Calculated properties

Task: estimate the WC result for Pt5InGa in P4/mmm.
Answer: calculated bandgap energy 0.0 eV